{"formula": "CoPd2Te2", "sg": "Ibam", "xc": "DFT (PBEsol)", "magnetic moment [μB/atom]": 0.0}